Simulation summary

Al5NiPt2Ru2 (P4/mmm) by PBEsol → elastic constant C44 104.1 GPa, Poisson's ratio (Hill average) 0.315, longitudinal speed of sound in a polycrystal 5.673 km/s, transverse speed of sound in a polycrystal 2.951 km/s, elastic Debye temperature 414.9 K
lanthanum yttriate (R-3) by r2SCAN → elastic constant C44 48.47 GPa, Poisson's ratio (Hill average) 0.327, longitudinal speed of sound in a polycrystal 5.787 km/s, transverse speed of sound in a polycrystal 2.935 km/s, elastic Debye temperature 388.5 K
BaO6PtTe (P312) by SevenNet-l3i5 (machine-learned potential) → elastic constant C44 34.11 GPa, Poisson's ratio (Hill average) 0.343, longitudinal speed of sound in a polycrystal 4.515 km/s, transverse speed of sound in a polycrystal 2.208 km/s, elastic Debye temperature 293.1 K
In4PdPt2 (R-3m) by PET-OMAD-S (machine-learned potential) → elastic constant C44 45.20 GPa, Poisson's ratio (Hill average) 0.412
AsCaK (P4/nmm) by PET-OMAD-S (machine-learned potential) → elastic constant C44 6.70 GPa, Poisson's ratio (Hill average) 0.291, longitudinal speed of sound in a polycrystal 3.753 km/s, transverse speed of sound in a polycrystal 2.037 km/s, elastic Debye temperature 211.9 K
Ga4NiPd3 (R3) by PET-OMat-S (machine-learned potential) → elastic constant C44 51.35 GPa, Poisson's ratio (Hill average) 0.324
MoPd5 (P-62m) by EAM (force field) → elastic constant C44 27.56 GPa, Poisson's ratio (Hill average) 0.393, longitudinal speed of sound in a polycrystal 4.350 km/s, transverse speed of sound in a polycrystal 1.828 km/s, elastic Debye temperature 247.6 K
Cr2Pd2C (R-3m) by MACE-MPA-0 (machine-learned potential) → elastic constant C44 58.79 GPa, Poisson's ratio (Hill average) 0.316, longitudinal speed of sound in a polycrystal 5.278 km/s, transverse speed of sound in a polycrystal 2.736 km/s, elastic Debye temperature 397.4 K
BCo6Hf2 (Fm-3m) by PBEsol → elastic constant C44 115.9 GPa, largest spin moment on one atom 0.396 μB, Poisson's ratio (Hill average) 0.294, longitudinal speed of sound in a polycrystal 5.539 km/s, transverse speed of sound in a polycrystal 2.994 km/s, elastic Debye temperature 441.5 K
Co4MgSn6 (I-42m) by SevenNet-l3i5 (machine-learned potential) → elastic constant C44 34.00 GPa, Poisson's ratio (Hill average) 0.347, longitudinal speed of sound in a polycrystal 4.036 km/s, transverse speed of sound in a polycrystal 1.952 km/s, elastic Debye temperature 245.5 K
AgAuCuIn (P3m1) by SevenNet-0 (machine-learned potential) → elastic constant C44 17.08 GPa, Poisson's ratio (Hill average) 0.426, longitudinal speed of sound in a polycrystal 2.993 km/s, transverse speed of sound in a polycrystal 1.075 km/s, elastic Debye temperature 139.0 K
Sc6PtSe2 (P-62m) by SevenNet-0 (machine-learned potential) → elastic constant C44 31.59 GPa, Poisson's ratio (Hill average) 0.363, longitudinal speed of sound in a polycrystal 4.811 km/s, transverse speed of sound in a polycrystal 2.229 km/s, elastic Debye temperature 274.5 K
ordered Ba1.5Sr1.5GeO (R-3m) by PBEsol → elastic constant C44 34.76 GPa, highest zone-centre vibration of the computed cell 338.4 cm⁻¹, Poisson's ratio (Hill average) 0.207, longitudinal speed of sound in a polycrystal 4.223 km/s, transverse speed of sound in a polycrystal 2.565 km/s, elastic Debye temperature 278.9 K
AlAuTa (P4/nmm) by PET-OMat-S (machine-learned potential) → elastic constant C44 45.90 GPa, Poisson's ratio (Hill average) 0.372, longitudinal speed of sound in a polycrystal 3.830 km/s, transverse speed of sound in a polycrystal 1.730 km/s, elastic Debye temperature 224.2 K
GeTaW (P-62m) by PET-MAD-S 1.6 (machine-learned potential) → elastic constant C44 112.6 GPa, Poisson's ratio (Hill average) 0.294, longitudinal speed of sound in a polycrystal 4.816 km/s, transverse speed of sound in a polycrystal 2.601 km/s, elastic Debye temperature 343.4 K
Pt4V (I4/m) by PET-OMAD-S (machine-learned potential) → elastic constant C44 130.2 GPa, Poisson's ratio (Hill average) 0.339, longitudinal speed of sound in a polycrystal 4.628 km/s, transverse speed of sound in a polycrystal 2.282 km/s, elastic Debye temperature 312.9 K